- HfSi (space group F-43m): LDA (remark: doubtful: it includes the strain energy of another functional's geometry) enthalpy of formation 0.65 eV atom⁻¹ [observed: HfSi (Pnma): formation enthalpy -142.26 kJ/mol, or -0.73719 eV/atom]